DFT results

1. Al2CuAg3 (P3m1, #156): r2SCAN meta-GGA (remark: doubtful) c-axis ρe-ph at 300 K 10.00 micro-ohm cm